First-principles data

With r2SCAN meta-GGA, we obtain for Th$_{3}$AlC$_{3}$ (P4/mmm) a density of 9.46 g/cm³, an energy above competing phases of 6 meV/atom, a cohesive energy of 6.77 eV/atom and a states at Fermi level of 0.30 per eV per atom. With r2SCAN meta-GGA, we obtain for Fe$_{8}$Al (R$\bar{3}$) a formation energy of -0.1 eV/atom.